Simulation summary

With r²SCAN, we obtain for triclinic KSb2PO12S2 (P-1) a splitting of the top two valence bands of 0.00 eV.
With r2SCAN+rVV10, we obtain for orthorhombic BaNa2Br4 (Cmcm) a splitting of the top two valence bands of 0.00 eV.
With r²SCAN, we obtain for monoclinic V2O11S2 (P21/c) a splitting of the top two valence bands of 0.00 eV.
Calculations on orthorhombic Pa2O5H2 (Cmmm) with r²SCAN yield a splitting of the top two valence bands of 0.37 eV.
Calculations on stannite InZn2CuS4 (I-42m) with r²SCAN yield a splitting of the top two valence bands of 0.00 eV.
Calculations on orthorhombic Ba3B2N4 (P212121) with r²SCAN yield a splitting of the top two valence bands of 0.00 eV.
Calculations on monoclinic C14H12N2O4S (P21) with r2SCAN+rVV10 yield a splitting of the top two valence bands of 0.00 eV.
Calculations on orthorhombic Ba3GeP4 (Pnma) with r2SCAN+rVV10 yield a splitting of the top two valence bands of 0.00 eV.
Calculations on orthorhombic CaSr2AsN (Imma) with r2SCAN+rVV10 yield a splitting of the top two valence bands of 0.09 eV.
With r2SCAN+rVV10, we obtain for tetragonal Ag2RbSbS4 (I-42m) a splitting of the top two valence bands of 1.06 eV.
With r²SCAN, we obtain for Tl2Ni3PtSe6 (P-3m1) a splitting of the top two valence bands of 0.41 eV.
Calculations on trigonal CeLiRbCl6 (P-31c) with r2SCAN+rVV10 yield a splitting of the top two valence bands of 0.00 eV.
Calculations on triclinic BiAgP2S6 (P-1) with r2SCAN+rVV10 yield a splitting of the top two valence bands of 0.22 eV.
With r2SCAN+rVV10, we obtain for orthorhombic InK2CsP2 (Ibam) a splitting of the top two valence bands of 0.01 eV.
With r2SCAN+rVV10, we obtain for monoclinic ordered Ba0.2Ca0.8Se (C2/m) a splitting of the top two valence bands of 0.00 eV.
Calculations on monoclinic Cu2NaRb3P2 (Pm) with r2SCAN+rVV10 yield a splitting of the top two valence bands of 0.13 eV.
Calculations on monoclinic C13H21NO3 (P21) with r2SCAN+rVV10 yield a splitting of the top two valence bands of 0.05 eV.
With r2SCAN+rVV10, we obtain for monoclinic TaTeBr9 (P21/m) a splitting of the top two valence bands of 0.00 eV.
Calculations on rhombohedral FrBiS2O8 (R-3) with r²SCAN yield a splitting of the top two valence bands of 0.34 eV.
With r2SCAN+rVV10, we obtain for monoclinic GaCs3S3 (C2/m) a splitting of the top two valence bands of 0.00 eV.
Calculations on CsPbLaO3 (P21/m) with r2SCAN+rVV10 yield a splitting of the top two valence bands of 0.00 eV.
With r2SCAN+rVV10, we obtain for C12H44Cl6N6O4 (P-1) a splitting of the top two valence bands of 0.00 eV.
Calculations on monoclinic TlNaK2Br4 (P2/m) with r2SCAN+rVV10 yield a splitting of the top two valence bands of 0.99 eV.
Calculations on triclinic Cs7Ca4N45 (P-1) with r²SCAN yield a splitting of the top two valence bands of 0.03 eV.